DFT results

trigonal MgScNi (P31m), cobalt dopant on a nickel site (Co_Ni) (9-fold site), substitution level 1/9; LDA; density of states within about 0.4 eV of the Fermi level: 0.840 states/eV per atom
tetragonal Zr2PtGe2 (P4/mbm), neutral platinum-on-germanium antisite (Pt_Ge), 30 atoms per supercell; PBEsol (remark: doubtful: the average over energy may be far from the value at the Fermi level itself, and can even change the other way); density of states within about 0.4 eV of the Fermi level: 0.471 states/eV per atom
hexagonal tungsten carbide, silicon dopant on a carbon site (Si_C), 12.5% Si doping; PBEsol; density of states within about 0.4 eV of the Fermi level: 0.204 states/eV per atom
rhombohedral CoPtGe4 (R-3m); PBEsol; density of states within about 0.4 eV of the Fermi level: 0.329 states/eV per atom
Nb4Mn4Ru4AlGa3 (P-43m); OFR2; density of states within about 0.4 eV of the Fermi level: 0.767 states/eV per atom; spin polarisation near the Fermi level: -76.00 %; largest spin moment on one atom: 1.044 μB
monoclinic Hf3TaS4Se4 (Cm); TPSS; density of states within about 0.4 eV of the Fermi level: 0.277 states/eV per atom
tetragonal Nb2WMo (P4/mmm), neutral niobium vacancy (V_Nb), 32 atoms per supercell; r2SCAN+SOC; density of states within about 0.4 eV of the Fermi level: 0.726 states/eV per atom
monoclinic Nb8Fe2PdSb4 (C2), titanium dopant on a niobium site (Ti_Nb), substitution level 1/16; mTASK; density of states within about 0.4 eV of the Fermi level: 0.619 states/eV per atom